With r2SCAN+U, we obtain for Fr₂SrV₄O₁₂ [P4/mmm, #123] (at 300 K) a median free path (heat carriers) of 2.8 nm and a median lifetime (heat carriers) of 1.5 ps. With r2SCAN+U, we obtain for Sm₂Co(SO₄)₂(TeO₃)₂ [P-1, #2] (at 300 K) a median free path (heat carriers) of 22 nm, a median speed (heat carriers) of 2.3 km/s and a median lifetime (heat carriers) of 8.7 ps. With r2SCAN+U, we obtain for Ni₂O(SO₄) [C2/m, #12] (at 300 K) a median free path (heat carriers) of 12 nm. Calculations on Mn(SeO₄)₂ [C2/m, #12] (at 300 K) with r2SCAN+rVV10 yield a median free path (heat carriers) of 6.1 nm and a median lifetime (heat carriers) of 2.0 ps. With DFT-r2SCAN, we obtain for Ca₂H₃Br [P-3m1, #164] (at 300 K) a median free path (heat carriers) of 5.7 nm and a median lifetime (heat carriers) of 2.7 ps. Calculations on KBBF [R-3c, #167] (at 300 K) with DFT-r2SCAN yield a median free path (heat carriers) of 4.8 nm. Calculations on strontium hypophosphite [C2/c, #15] (at 300 K) with r2SCAN+rVV10 yield a median free path (heat carriers) of 18 nm. Calculations on Ca₁₀(PO₄)₆Se [P-3, #147] (at 300 K) with DFT-r2SCAN yield a median free path (heat carriers) of 5.4 nm and a median lifetime (heat carriers) of 1.7 ps. With DFT-r2SCAN, we obtain for cesium aluminate [Fd-3m, #227] (at 300 K) a median free path (heat carriers) of 3.5 nm. With DFT-r2SCAN, we obtain for cobalt carbodiimide [P6₃/mmc, #194] (at 300 K) a median free path (heat carriers) of 18 nm, a median speed (heat carriers) of 3.2 km/s and a median lifetime (heat carriers) of 4.6 ps. With r2SCAN+rVV10, we obtain for uranyl metaborate [C2/c, #15] (at 300 K) a median free path (heat carriers) of 7.9 nm and a median lifetime (heat carriers) of 3.2 ps. Calculations on CuRhF₆ [R-3, #148] (at 600 K) with DFT-r2SCAN yield a median free path (heat carriers) of 12 nm, a median speed (heat carriers) of 3.2 km/s and a median lifetime (heat carriers) of 3.5 ps. Calculations on cesium metavanadate [Pbcm, #57] (at 300 K) with DFT-r2SCAN yield a median free path (heat carriers) of 2.8 nm and a median lifetime (heat carriers) of 1.1 ps. With DFT-r2SCAN, we obtain for apatite calcium fluoride phosphate (at 300 K) a median free path (heat carriers) of 6.1 nm and a median lifetime (heat carriers) of 1.6 ps. With DFT-r2SCAN, we obtain for BaGa₂SiO₆ [C2/c, #15] (at 300 K) a median free path (heat carriers) of 3.3 nm, a median speed (heat carriers) of 2.2 km/s and a median lifetime (heat carriers) of 1.6 ps. Calculations on Ga₂Al₂As₂O₉ [Pbam, #55] (at 600 K) with DFT-r2SCAN yield a median free path (heat carriers) of 36 nm and a median lifetime (heat carriers) of 9.4 ps. Calculations on skutterudite iridium triarsenide (at 600 K) with DFT-r2SCAN yield a median free path (heat carriers) of 89 nm, a median speed (heat carriers) of 3.0 km/s and a median lifetime (heat carriers) of 27 ps. Calculations on gunningite (ZnSO₄·H₂O) (at 300 K) with DFT-r2SCAN yield a median free path (heat carriers) of 11 nm and a median lifetime (heat carriers) of 4.2 ps. With r2SCAN+rVV10, we obtain for strontium phosphide [Ia-3, #206] (at 300 K) a median free path (heat carriers) of 81 nm and a median lifetime (heat carriers) of 31 ps. Calculations on Ni₂W(CN)₈ [I4/mcm, #140] (at 300 K) with DFT-r2SCAN yield a median free path (heat carriers) of 39 nm and a median lifetime (heat carriers) of 14 ps. With DFT-r2SCAN, we obtain for Ga₂Al₂Sb₂O₉ [Pbam, #55] (at 600 K) a median free path (heat carriers) of 13 nm and a median lifetime (heat carriers) of 3.8 ps. With DFT-r2SCAN, we obtain for La3AuO6 [P2/m] (at 300 K) a median free path (heat carriers) of 6.2 nm, a median speed (heat carriers) of 2.5 km/s and a median lifetime (heat carriers) of 2.7 ps. Calculations on filled skutterudite CeFe₄P₁₂ [Im-3, #204] (at 600 K) with DFT-r2SCAN yield a median free path (heat carriers) of 19 nm, a median speed (heat carriers) of 3.5 km/s and a median lifetime (heat carriers) of 5.9 ps. With r2SCAN+rVV10, we obtain for Dy(OH)2Cl [P21/m] (at 300 K) a median free path (heat carriers) of 22 nm. Calculations on Sr2ZnRhO6 [P21/c] (at 300 K) with DFT-r2SCAN yield a median free path (heat carriers) of 6.8 nm, a median speed (heat carriers) of 2.6 km/s and a median lifetime (heat carriers) of 2.9 ps. Calculations on potassium magnesium carbonate [R-3m, #166] (at 300 K) with DFT-r2SCAN yield a median free path (heat carriers) of 9.0 nm and a median lifetime (heat carriers) of 3.1 ps. Calculations on RbCr(SO4)2 [P-3] (at 600 K) with r2SCAN+U yield a median free path (heat carriers) of 2.2 nm. Calculations on A-site-ordered perovskite SmCu₃Fe₄O₁₂ (at 600 K) with r2SCAN+U yield a median free path (heat carriers) of 29 nm, a median speed (heat carriers) of 3.7 km/s and a median lifetime (heat carriers) of 7.1 ps. Calculations on calcium hydrogen difluoride [Fddd, #70] (at 300 K) with DFT-r2SCAN yield a median free path (heat carriers) of 4.9 nm and a median lifetime (heat carriers) of 1.9 ps. Calculations on Ni(VO)₂(PO₄)₂·4H₂O [I4/m, #87] (at 300 K) with r2SCAN+U yield a median free path (heat carriers) of 23 nm and a median lifetime (heat carriers) of 8.3 ps.